Relaxed structures from a DFT study of SiF2N(CH3)2 adsorbed on Si-terminated HfSi(210) (axes b < c < a)

They can include metastable forms and reference structures, such as a clean host or a free molecule. Learned potentials proposed many of the starting structures, and made any amorphous part.

A slab (C2F2H6Hf24NSi25), relaxed in rev-vdW-DF2 with the first 20 atoms held:
60
Lattice="11.48 0 0 -4.7718 9.3161 0 0 0 22.5" pbc="T T F"
Si 0.788 1.233 6
Si 4.815 4.577 6
Si -1.598 5.891 6
Si 2.429 9.235 6
Hf 9.566 1.217 6.156
Hf 3.223 2.393 6.156
Hf 7.18 5.875 6.156
Hf 0.837 7.051 6.156
Hf 6.514 2.595 6.669
Hf 0.172 3.771 6.669
Hf 4.129 7.253 6.669
Hf -2.214 8.428 6.669
Si 4.923 0.411 6.825
Si 8.95 3.754 6.825
Si 2.537 5.069 6.825
Si 6.564 8.412 6.825
Si 2.329 3.303 8.543
Si 7.395 4.618 8.543
Si -0.057 7.961 8.543
Si 5.009 9.276 8.543
Hf 2.308 9.29 8.736
Hf 0.736 1.113 8.757
Hf 4.69 4.609 8.775
Hf -1.649 5.777 8.752
Hf 9.176 2.489 9.237
Hf 1.641 5.993 9.209
Hf 6.8 7.133 9.24
Hf 4.037 1.347 9.252
Si 0.07 3.763 9.342
Si -2.316 8.428 9.347
Si 6.465 2.526 9.433
Si 4.084 7.172 9.384
Hf 2.245 3.368 11.179
Hf 7.366 4.57 11.196
Hf -0.171 8.016 11.165
Si 2.508 7.964 11.152
Hf 4.978 9.205 11.194
Si -2.533 6.756 11.339
Si -0.138 2.103 11.352
Si 4.963 3.357 11.402
Hf 1.593 0.109 11.626
Hf -0.804 4.766 11.603
Hf 4.323 5.979 11.791
Hf 6.783 1.169 11.875
Si 9.055 2.618 11.994
Si 1.563 5.872 12.003
Si 6.687 7.229 12.043
Si 3.978 1.228 12.074
Si 4.095 8.822 13.65
F 3.834 7.14 13.928
H 1.272 7.827 14.04
N 7.22 0.294 14.058
H 8.212 2.098 14.655
C 1.438 8.708 14.672
H 0.483 9.245 14.785
H 6.446 2.072 14.941
C 7.37 1.468 14.967
F 4.909 9.132 15.027
H 1.778 8.37 15.667
H 7.546 1.137 16.003

A slab (C2F2H6Hf24NSi25), relaxed in rev-vdW-DF2 with the first 20 atoms held:
60
Lattice="11.48 0 0 -4.7718 9.3161 0 0 0 22.5" pbc="T T F"
Si 0.788 1.233 6
Si 4.815 4.577 6
Si -1.598 5.891 6
Si 2.429 9.235 6
Hf 9.566 1.217 6.156
Hf 3.223 2.393 6.156
Hf 7.18 5.875 6.156
Hf 0.837 7.051 6.156
Hf 6.514 2.595 6.669
Hf 0.172 3.771 6.669
Hf 4.129 7.253 6.669
Hf -2.214 8.428 6.669
Si 4.923 0.411 6.825
Si 8.95 3.754 6.825
Si 2.537 5.069 6.825
Si 6.564 8.412 6.825
Si 2.329 3.303 8.543
Si 7.395 4.618 8.543
Si -0.057 7.961 8.543
Si 5.009 9.276 8.543
Hf 4.694 4.605 8.745
Hf -1.63 5.763 8.743
Hf 2.302 9.266 8.748
Hf 0.732 1.115 8.786
Hf 4.027 1.35 9.233
Hf 1.646 5.995 9.228
Hf 6.788 7.146 9.216
Si 6.456 2.516 9.348
Hf 9.191 2.488 9.258
Si 4.066 7.177 9.347
Si 0.085 3.775 9.426
Si -2.31 8.442 9.38
Hf 2.269 3.311 11.194
Hf 7.373 4.498 11.17
Si -2.58 6.697 11.153
Hf -0.137 7.979 11.188
Hf 5.011 9.174 11.186
Si 4.967 3.31 11.337
Si 2.591 7.971 11.347
Si -0.112 2.064 11.406
Hf 6.758 1.231 11.618
Hf 4.363 5.879 11.6
Hf 1.637 0.013 11.798
Hf -0.832 4.819 11.873
Si 4.033 1.204 12.042
Si 1.674 5.823 11.995
Si 6.642 7.154 12.002
Si 9.06 2.511 12.072
Si -0.965 7.488 13.643
F -2.485 8.262 13.923
H 8.059 5.776 14.037
N -1.286 5.692 14.055
C -2.608 5.397 14.669
H 0.758 5.449 14.656
H 8.752 4.308 14.781
H -0.293 4.029 14.943
C -0.246 5.132 14.967
F -0.239 7.973 15.018
H -2.684 5.871 15.664
H -0.415 5.47 16.003

A slab (C2F2H6Hf24NSi25), relaxed in rev-vdW-DF2 with the first 20 atoms held:
60
Lattice="11.48 0 0 -4.7718 9.3161 0 0 0 22.5" pbc="T T F"
Si 0.788 1.233 6
Si 4.815 4.577 6
Si -1.598 5.891 6
Si 2.429 9.235 6
Hf 9.566 1.217 6.156
Hf 3.223 2.393 6.156
Hf 7.18 5.875 6.156
Hf 0.837 7.051 6.156
Hf 6.514 2.595 6.669
Hf 0.172 3.771 6.669
Hf 4.129 7.253 6.669
Hf -2.214 8.428 6.669
Si 4.923 0.411 6.825
Si 8.95 3.754 6.825
Si 2.537 5.069 6.825
Si 6.564 8.412 6.825
Si 2.329 3.303 8.543
Si 7.395 4.618 8.543
Si -0.057 7.961 8.543
Si 5.009 9.276 8.543
Hf 0.756 1.107 8.748
Hf 4.688 4.607 8.748
Hf 2.307 9.264 8.743
Hf -1.657 5.777 8.781
Hf 4.034 1.337 9.236
Hf 9.176 2.49 9.207
Hf 1.641 6.01 9.219
Si 6.451 2.519 9.348
Hf 6.808 7.145 9.262
Si 4.072 7.175 9.345
Si 0.072 3.789 9.394
Si -2.301 8.431 9.419
Si -0.197 2.046 11.159
Hf 2.249 3.328 11.188
Hf 7.393 4.512 11.188
Hf -0.118 7.974 11.195
Hf 4.989 9.154 11.17
Si 2.585 7.972 11.329
Si 4.973 3.311 11.355
Si -2.494 6.71 11.413
Hf 6.735 1.215 11.599
Hf 4.379 5.892 11.612
Hf 1.566 0.147 11.817
Hf -0.744 4.642 11.879
Si 4.048 1.165 12.023
Si 9.018 2.478 11.974
Si 1.649 5.87 11.995
Si 6.678 7.177 12.079
Si 1.431 2.902 13.648
F 1.028 1.209 13.868
N -0.14 3.789 14.127
H 10.162 2.018 14.354
H 0.993 5.554 14.589
C -1.097 2.945 14.894
F 2.285 3.049 15.029
H 9.441 3.493 15.049
C 0.151 4.975 14.989
H -0.735 5.632 15.022
H -0.67 2.688 15.88
H 0.395 4.659 16.016

A slab (C2F2H6Hf24NSi25), relaxed in rev-vdW-DF2 with the first 20 atoms held:
60
Lattice="11.48 0 0 -4.7718 9.3161 0 0 0 22.5" pbc="T T F"
Si 0.788 1.233 6
Si 4.815 4.577 6
Si -1.598 5.891 6
Si 2.429 9.235 6
Hf 9.566 1.217 6.156
Hf 3.223 2.393 6.156
Hf 7.18 5.875 6.156
Hf 0.837 7.051 6.156
Hf 6.514 2.595 6.669
Hf 0.172 3.771 6.669
Hf 4.129 7.253 6.669
Hf -2.214 8.428 6.669
Si 4.923 0.411 6.825
Si 8.95 3.754 6.825
Si 2.537 5.069 6.825
Si 6.564 8.412 6.825
Si 2.329 3.303 8.543
Si 7.395 4.618 8.543
Si -0.057 7.961 8.543
Si 5.009 9.276 8.543
Hf 2.295 9.282 8.748
Hf 0.737 1.108 8.76
Hf 4.684 4.624 8.754
Hf -1.646 5.768 8.762
Hf 4.025 1.34 9.236
Hf 1.643 5.996 9.243
Hf 6.79 7.143 9.243
Hf 9.165 2.469 9.266
Si 0.069 3.756 9.348
Si -2.311 8.418 9.346
Si 6.442 2.531 9.381
Si 4.063 7.199 9.352
Hf 2.245 3.353 11.18
Hf 7.33 4.573 11.178
Hf -0.147 8.011 11.172
Hf 4.996 9.176 11.214
Si -0.111 2.086 11.332
Si 4.942 3.33 11.334
Si -2.529 6.743 11.35
Si 2.562 8.003 11.313
Hf 1.593 0.085 11.623
Hf -0.741 4.798 11.612
Hf 4.361 5.91 11.611
Hf 6.707 1.245 11.748
Si 9.057 2.693 12.015
Si 3.965 1.197 12.051
Si 1.633 5.876 12.065
Si 6.662 7.192 12.056
Si 8.834 1.437 13.916
F 4.789 9.292 13.98
N 7.082 1.14 14.12
H 2.448 8.334 14.296
H 6.681 3.224 14.378
H 5.3 2.14 14.692
H 0.853 9.027 14.685
C 6.386 2.26 14.817
C 1.939 9.175 14.781
F 9.355 2.127 15.278
H 6.639 2.262 15.891
H 2.209 9.202 15.851
